First-principles data

bare Mo(110) surface, one impact of a neutral 25 eV He atom, normal incidence, aimed 0.1 Å from the topmost Mo atom, impact parameters 0.10 Å to top-layer Mo and 1.47 Å to Mo lying 2.1 Å below the top, slab temperature 0 K
functional: r2SCAN molecular dynamics
remark: one trajectory, not a mean
kinetic energy of the scattered He: 21.53 eV
final-to-initial energy ratio of scattered He: 86.1 %
θf (scattered He, from normal): 13 deg
scattering angle of reflected He relative to the incident direction: 167 deg